DFT results

We ran DFT-r2SCAN on the (10$\bar{1}$0) surface of Ti$_{4}$Sn$_{5}$O$_{18}$ [P321, trigonal] and found that its γ$_{surf}$ is 1.29 J/m².